PET-OMAD-S+D3(BJ) (machine-learned potential) gives ordered Sb₂S₁.₅Se₁.₅ (space group Pm, monoclinic) (under biaxial strain of +2.4% in the (001) plane, other dimensions fixed) an energy difference ΔE with respect to the unstrained lattice of 9.132 meV atom⁻¹ and an average in-plane normal stress (+ tensile, − compressive) of 2.438 GPa.

PET-MAD-S 1.6+D3(BJ) (machine-learned potential) predicts that a 2D sheet of ZrS₂ (+4% uniaxial strain along the shortest lattice vector) has an energy difference ΔE with respect to the unstrained lattice of 13.83 meV atom⁻¹ and a uniaxial stress (tension positive) of 2.775 N/m.

PET-OMAD-S (machine-learned potential) predicts that HfZr2TiSi4 (space group Pm) (-2% biaxial strain in the (001) plane) has an energy difference ΔE with respect to the unstrained lattice of 12.97 meV atom⁻¹ and an average in-plane normal stress (+ tensile, − compressive) of -6.497 GPa.

DFT (LDA) predicts that ordered ZnS₀.₆Te₀.₄ (space group R3m, rhombohedral) (-3% strain applied along the [11-20] axis) has an energy difference ΔE with respect to the unstrained lattice of 5.613 meV atom⁻¹ and a longitudinal stress in uniaxial tension (+) or compression (−) of -2.728 GPa.

r²SCAN+D3(BJ) gives HfSnS₄ (space group P-3m1, trigonal) (-1.6% strain applied along the [11-20] axis) an energy difference ΔE with respect to the unstrained lattice of 2.654 meV atom⁻¹ and a longitudinal stress in uniaxial tension (+) or compression (−) of -2.312 GPa.

rev-vdW-DF2 gives ordered Ga₀.₇₅Al₀.₂₅As (space group P3m1, trigonal) (+3.6% strain applied along the [0001] axis) an energy difference ΔE with respect to the unstrained lattice of 11.57 meV atom⁻¹ and a longitudinal stress in uniaxial tension (+) or compression (−) of 4.199 GPa.

MACE-MPA-0 (machine-learned potential) gives IrO₂ (space group P4₂/mnm, tetragonal) (biaxially strained by +1.5% in the (001) plane) an energy difference ΔE with respect to the unstrained lattice of 5.692 meV atom⁻¹ and an average in-plane normal stress (+ tensile, − compressive) of 5.327 GPa.

rev-vdW-DF2 predicts that TiMo3Se4Te4 (space group Pm) (+2.4% biaxial strain in the (001) plane, other dimensions held) (remark: doubtful) has an energy difference ΔE with respect to the unstrained lattice of 12.24 meV atom⁻¹.

PET-OMat-S (machine-learned potential) predicts that vacancy-ordered double perovskite Cs₂SnCl₆ (biaxially strained by -1.2% in the (001) plane) has an energy difference ΔE with respect to the unstrained lattice of 0.456 meV atom⁻¹ and an average in-plane normal stress (+ tensile, − compressive) of -0.178 GPa.

DFT (LDA) predicts that SrScSn₂Si₂ (space group Amm2, orthorhombic) (biaxially strained by -1% in the (001) plane) (remark: doubtful) has an energy difference ΔE with respect to the unstrained lattice of 1.647 meV atom⁻¹.

MACE-MPA-0 (machine-learned potential) gives a 2D sheet of VS₂ (+1.2% in-plane biaxial strain) an energy difference ΔE with respect to the unstrained lattice of 2.225 meV atom⁻¹ and a mean normal membrane stress (tension positive) of 0.985 N/m.

PET-MAD-S 1.6 (machine-learned potential) predicts that ordered ZnS₀.₅Se₀.₅ (space group P3m1, trigonal) (under biaxial strain of +1.5% in the (0001) plane, other dimensions fixed) has an energy difference ΔE with respect to the unstrained lattice of 4.599 meV atom⁻¹ and an average in-plane normal stress (+ tensile, − compressive) of 2.248 GPa.